Formula	Symmetry	Case	Method	Remark	Result
iodine loss from adsorbed SiI3N(CH3)2 (SiI3N(CH3)2* → SiI2N(CH3)2* + I*) on the Mo/Si-terminated (110) slab of tetragonal MoSi2	-	-	harmonic transition-state theory on r2SCAN+rVV10//rev-vdW-DF2	the same calculation in rev-vdW-DF2 missed its lab check on barriers; only an estimate, as no saddle converged; further bonds break past the saddle	log10 of the forward rate constant in s⁻¹ (200 °C) 11.2; log10 of the forward rate constant in s⁻¹ (300 °C) 11.4; log10 of the forward rate constant in s⁻¹ (400 °C) 11.5; log10 of the reaction probability per collision from the gas (300 °C) 0.0
Co(0001) (clean surface)	-	C atom (bonded to 3 H and C; 2.7 Å above the adsorbate-free surface's top heavy atom) of intact adsorbed AlEt3, 1.19 nm⁻² coverage	PBEsol ΔSCF on r2SCAN+rVV10 geometries	not checked against measurements; partly dissociated, with a bond stretched by over 18%; at best metastable, as a reacted form is lower	core-level C 1s binding-energy shift (relative to C bonded to 3 H and C in gaseous AlEt3, after adding the adsorbate-free surface's work function) -0.96 eV
the gas-phase ligand exchange Ru(CH3)2Cl2 + Al(CH3)3 → Ru(CH3)3Cl + Al(CH3)2Cl	-	-	ωB97X-D3(BJ)	-	transition-state entropy at 298 K and 1 bar (relative to the separated reactants, triplet path, step 2 of 2) -209.9 J/(mol K); zero-point contribution to the transition-state enthalpy (relative to the separated reactants, triplet path, step 2 of 2) 10.9 kJ/mol
TaN	Fm-3m	randomly placed Cl atoms on N sites, 12.0 per 100 lattice sites, or 24% of the N sites	PBEsol	the perfect host distorts too; the lattice partly rebuilt itself on relaxing; a cell changed shape, which a film might not allow; not fully relaxed	density of states at the Fermi level 0.35 states/(eV atom)
one Co atom coadsorbed with 0.25 monolayer of S on Cu(100)	-	-	RPBE	the same calculation in r2SCAN+rVV10 missed its lab check on metal adatoms; the added element's arrangement is assumed	adsorption energy from the free atom (negative if bound) -3.072 eV
hydroxylated (-111)-oriented monoclinic HfO2 surface with 2.3 × 10¹⁴ terminal and 2.3 × 10¹⁴ bridging OH per cm²	-	band of the O-H stretch of OH bonded to Hf and Zr (one mode per cell) at the reacting site after the step O-H* + ZrCl4 → O-ZrCl3* + HCl, simulation cell of 1.3 nm²	PBEsol	not checked against measurements; the product may have lower forms	infrared intensity (per cell, field normal to the surface) 0.2 km/mol
F-43m BAs with [Ge_As] = 1.1×10²¹ cm⁻³ (3.12% of As sites)	-	periodic arrangement of neutral dopant atoms, cell size and shape as in the undoped r2SCAN bulk	r²SCAN	the same calculation in HSE06 missed its lab check	change from spin-orbit coupling in the optical effective mass (undoped host with as many holes in rigid bands) 10 %
IrO2	P42/mnm	rutile-type structure, in tension along [110], other stresses relaxed	r²SCAN	past the first instability in r2SCAN	true tensile stress (at 15% tensile strain) 38.8 GPa; true tensile stress (at 16.3% tensile strain) 39.0 GPa; true tensile stress (at 17.5% tensile strain) 38.8 GPa; true tensile stress (at 18.8% tensile strain) 37.4 GPa; true tensile stress (at 20% tensile strain) 34.8 GPa
AlSb	F-43m	struck Sb lattice atom, single 14.3 eV recoil along [1 0.08 0.09] in a 144-atom cell at 0 K, 4-fold Al coordination, launched 55° from the vector to a bonded neighbour, initial line of flight passing 1.6 Å from the Al atom 4.9 Å ahead	PBEsol on r2SCAN geometries	not checked against measurements	potential energy over the perfect crystal's (at the trajectory's highest frame) 10.14 eV
Ni3Si	Pm-3m	Nb dissolved, chemical potentials bounded by the elemental phases or spontaneous vacancy formation, competing compounds not considered	r²SCAN	this method missed its lab check; this route is in doubt	equilibrium activation energy of diffusion by Ni vacancies, from its most stable site (Ni-rich) 4.18 eV; equilibrium activation energy of diffusion by Ni vacancies, from its most stable site (Si-rich) 1.70 eV
monoclinic ZrO2	P2_1/c	Tc_Zr defect, spin magnetic moments of 0 and 1 μB in charge states +3 and +2, respectively	HISS	such values missed their lab check	vertical emission energy if radiative (electron capture at charge +3) 4.34 eV
β-Si3N4(0001) with 6.0 NH2 and 6.0 NH per nm²	-	Sb atom (in Cl2Sb; bonded to 2 Cl, and to N of the surface) of the adsorbed product of the step N-H* + SbCl3 → N-SbCl2* + HCl, coverage 0.67 per nm²	r2SCAN on r2SCAN+rVV10 geometries	the product may have lower forms; less sure, as electrons probably drifted into a level that the hole pulls down	Bader charge of Sb (with the core hole, counting its charge) 1.79 e; adsorbate's gain of Bader electrons with the core hole (which overstates the charge transfer) 0.39
aqueous-phase scission of the silicon–germanium bond in SiH2(GeH3)-GeH3 (a molecular model for SiGe) by the HF2⁻ ion	-	6 additional explicit H₂O, etchant at 1 mol L⁻¹, associative reaction path	r2SCAN-D4/SMD//B3LYP-D4	this method missed its lab check; the change with temperature is unreliable; rough, as its top isn't a saddle; ωB97M-V's barriers for Ge and SiGe are far above those from measured etch rates	log10 of the Eyring rate per bond in s⁻¹ (80 °C, 1 mol/L of etchant) -1.7
gas-phase dissociation CrO2(OEt)2 → CrO2(OEt) + OEt	-	-	B2GP-PLYP-D3(BJ)//ωB97X-D3(BJ)	not checked against measurements; the double hybrid and the other functionals disagree; spin-contaminated; a structure keeps a stray imaginary mode	bond dissociation energy at 0 K 5.82 eV
amorphous ternary oxide containing indium and gallium in a mole ratio of 1 to 1	-	Ga atom (bonded to 4 O; to 5 O without the defect; 2.27 Å from the defect) at an O vacancy holding one H (charge -1; as H on metal; the missing O was bonded to 2 In and 2 Ga; nearest metals Ga at 1.9 Å, In at 2.1 Å, In at 2.2 Å, Ga at 2.3 Å and Ga at 3.6 Å)	r²SCAN	not checked against measurements; a learned potential made the glass; metals trap two of the electrons, and in HSE06 such forms are almost never as stable as charge +1; without the cell's charged background, about 0.2 eV higher per unit of positive charge; with the core hole its sign may differ	initial-state Ga 1s binding-energy shift (relative to its element's mean in the defect-free film) 0.31 eV; initial-state Ga 1s binding-energy shift (relative to the same atom without the defect) 0.16 eV
3C-SiC	F-43m	nearest-neighbor P_Si–Vac_C pair, 3C polytype, charge 0, spin 1/2, about Cs symmetry, nucleus: Si with 3 C at 1.87 to 1.89 Å, with the most spin	PBEsol on HSE06 geometries	another electronic state than HSE06's	net spin on the atom (in its Voronoi cell) 0.086 electrons
diamond-cubic Ge	Fd-3m	Bi on Ge's site next to interstitial O, net spin 1 μB at charge 0 and 0 μB at charge -1	HISS	one charge is never the lowest (negative U); the pair isn't bound at some charges; such values missed their lab check	emission width at 0 K (hole capture at charge -1) 0.12 eV
HF/HCl-induced Si–N scission in Si(CH3)(NH2)2-NHSiH3 (a cluster mimicking SiCN) in aqueous medium	-	associative mechanism, 3 additional explicit waters, preformed etchant complex at 1 mol/L	ωB97M-V/SMD//B3LYP-D4	this method missed its lab check	electronic energy of the third intermediate relative to the separated reactants (adduct) -170.3 kJ/mol; electronic energy of the product complex relative to the separated reactants -227.3 kJ/mol
Ru(Me-amd)2(CO)2 adsorbed on Ru/Si-terminated CsCl-type RuSi(110)	-	Me-amd: N,N'-dimethylacetamidinate	rev-vdW-DF2	-	shortest bond from adsorbate Ru to surface Ru 3.03 Å; shortest bond from adsorbate N to surface Ru 2.29 Å; shortest bond from adsorbate C to surface Ru 1.97 Å; longest C-C bond length within the adsorbate 1.50 Å
In-Ga-Zn oxide (amorphous, 3:1:2 metal atomic ratio)	-	O atom (bonded to 5 In; to 4 In without the defect; 2.82 Å from the defect) at an O vacancy (charge 0; the missing O was bonded to 4 In; nearest metals In at 2.0 Å, In at 2.1 Å, In at 2.2 Å, In at 2.6 Å and Ga at 3.5 Å)	LAK on r2SCAN geometries	such values missed their lab check; a learned potential made the glass; includes a lasting rearrangement of the glass	quadrupole coupling C_Q of ¹⁷O 1.35 MHz
2H-MoS2 (P63/mmc) substitutionally doped with bromine to 5.8×10²⁰ cm⁻³ (1.56% of the sulfur sites)	-	layered bulk, q = 0 dopants in a periodic supercell, cell fixed at the host r2SCAN+rVV10 lattice, dopant site m, spin-orbit coupling not included	r2SCAN on r2SCAN+rVV10 geometries	not checked against measurements; another form is close in energy, and other methods may prefer it; other states lie between the host-like edges	calculated gap between the doped cell's filled and empty bands (at the sampled k-points) 0.178 eV
surface step Ti(CH3)Cl3* + SiI3* → Ti(CH3)Cl2* + SiClI3* at the Si-terminated (021) surface of C49-phase TiSi2 (axes a < c < b)	-	-	harmonic transition-state theory on optB88-vdW//rev-vdW-DF2	the same calculation in rev-vdW-DF2 missed its lab check on barriers; the surface itself rearranges; DFT didn't follow the whole path	log10 of the backward rate constant in s⁻¹ (300 °C, per site at unit coverages) 12.3
Mg-doped t-HfO2 (P42/nmc) with 3.12% cation substitution, 1.56% charge-compensating and 1.56% uncompensated O vacancies per O site	-	fully relaxed Hf31MgO62 supercell, one special quasi-random structure	LDA	not checked against measurements; the tetragonal cell is distorted, and is tetragonal only on average	shortest edge of the pseudocubic cell 5.000 Å; middle edge of the pseudocubic cell 5.000 Å; longest edge of the pseudocubic cell 5.089 Å
α-Al2O3	R-3c	Pt_Al defect, charge +2, spin 1/2, about C1 symmetry, nucleus: Al with 6 O at 1.84 to 1.97 Å, 3.35 Å from the atom with the most spin	DD-PBE0 on HSE06 geometries	the isotropic part lacks core polarization	isotropic ²⁷Al hyperfine coupling a -10.6 MHz; axial ²⁷Al hyperfine coupling b (A∥ = a + 2b) 0.69 MHz
amorphous ternary oxide containing gallium and zinc in a mole ratio of 1 to 5	-	Ga atom (bonded to 4 O; 3.32 Å from the defect) at an O vacancy holding one H (charge -1; as H on metal; the missing O was bonded to 2 Ga and 1 Zn; nearest metals Ga at 1.6 Å, Zn at 2.0 Å, Ga at 2.9 Å, Zn at 3.0 Å and Zn at 3.3 Å)	LAK on r2SCAN geometries	such values missed their lab check; a learned potential made the glass; metals trap two of the electrons, and in HSE06 such forms are almost never as stable as charge +1	quadrupole coupling C_Q of ⁷¹Ga -19.1 MHz
Si(001)–SiO2 interface model 4	-	added F atom (bonded to 1 Si at 1.57 Å; 4.2 Å into the amorphous SiO2 from the interface) at a Si dangling bond (backed by three O) with added F (charge 0; 4.0 Å into the amorphous SiO2 from the interface) in a stack	PBEsol ΔSCF on HSE06 geometries	atoms' shifts narrowly missed their lab check; one small model of the interface	core-level F 1s binding energy (from the valence band maximum of Si, calibrated to one measured line) 686.65 eV
amorphous ternary oxide containing indium and zinc in a mole ratio of 5 to 1	-	In atom (bonded to 6 O at 2.09 to 2.35 Å), quenched sample no. 3, free of defects	r²SCAN	such values missed their lab check, which had only other elements; a learned potential made the glass	quadrupole coupling C_Q of ¹¹⁵In 195 MHz; field-gradient asymmetry η 0.74
(2×2)-O_hcp/Ru(0001) at θ_O = 0.25	-	surface Ru atom (bonded to H, O and 9 Ru, and to O of the adsorbate; 1.1 Å below the adsorbate-free surface's top heavy atom) beside the adsorbed product of the step MeOH → OMe* + H* (MeOH dissociates at a bond to H), 0.99 nm⁻² coverage	r2SCAN+rVV10	the product may have lower forms	bond length Ru-H 1.86 Å; bond length Ru-O 2.04 Å; shortest bond length Ru-Ru 2.59 Å; longest bond length Ru-Ru 2.84 Å; bond length Ru-O (to the adsorbate) 2.13 Å
XeF2 adsorbed at the bare (010) face of β-Ga2O3	-	0.73 intact molecules per nm²	HSE06-D3//r2SCAN+rVV10	not checked against measurements; the surface is metastable, as it has a lower form; at best metastable, as a reacted form is lower in r2SCAN+rVV10	adsorption energy (negative if bound) -1.11 eV
gaseous SbEt3	-	name: triethylantimony	G0W0@ωB97X-D3(BJ)//ωB97X-D3(BJ)	not checked against measurements	binding energy of occupied level 8 (counted from the highest, with levels of like energy grouped) 14.4 eV; binding energy of occupied level 9 (counted from the highest, with levels of like energy grouped) 14.9 eV; binding energy of occupied level 10 (counted from the highest, with levels of like energy grouped) 15.5 eV; binding energy of occupied level 11 (counted from the highest, with levels of like energy grouped) 16.4 eV; binding energy of occupied level 12 (counted from the highest, with levels of like energy grouped) 20.0 eV; binding energy of occupied level 13 (counted from the highest, with levels of like energy grouped) 20.5 eV
a Si dangling bond (backed by three Si) near the interface of Al2O3 on Si(001)	-	0.5 Å into the Si from interface 2, the lower (001) face of Si against Al2O3, total charge 0, reaction: Si• + HCl → Si-Cl + H	LC-ωPBE	one path at one site in one model; an end point may not be fully relaxed; not checked against measurements	reaction energy from separated reactants to separated products 0.36 eV
amorphous GeSe2	-	reaction Se-Se + H2 → Se-H + H-Se of one molecule with one Se-Se bond, at one 2.41 Å bond picked for a low transition state, with the attacked Se bonded to 1 Ge and 1 Se, and the leaving Se to 1 Se and 1 Ge at an angle of 96° to the bond	PBE0-D3(BJ) on r2SCAN+rVV10 geometries	barely checked against measurements; a learned potential made the glass; probably about 0.2 eV too low, to judge by coupled cluster on molecules	transition-state energy (relative to the free gas and the empty glass) 1.50 eV; activation barrier (from the molecule's lowest state beside the bond) 1.43 eV